Formula & Case & Functional & Remark & E(1+/0) - E_VBM [eV] & Pressure derivative of the (+1/0) level position above the valence-band maximum [meV/GPa] & d(E_C − E_T)/dp, +1/0 level [meV/GPa] \\
\hline
periclase (magnesia) & point defect O_i, ground-state configuration in each charge state & DD-r²SCAN & not checked against measurements & 1.51 & 1 & 63 \\